Simulation summary

o-HfO<sub>2</sub> (Pca2<sub>1</sub>), complex of magnesium replacing hafnium and a vacancy on the oxygen sublattice, charge +1, spin 1/2, on the O site with 3 Hf at a mean 2.10 Å, about C1 symmetry, nucleus: Mg with 6 O at 2.05 to 2.27 Å, part of the defect, 2.24 Å from the atom with the most spin
functional: r2SCAN on HSE06 geometries
remark: this charge is never the stable one; the electron may be partly the host's own; the isotropic part lacks core polarization
isotropic ²⁵Mg hyperfine coupling a: 1.55 MHz
axial ²⁵Mg hyperfine coupling b (A∥ = a + 2b): -0.23 MHz